Computed values

At the HSE level, CuAl3As2Se2 [P-4m2] shows a calculated minimum vertical gap between the valence and conduction bands of 2.03 eV.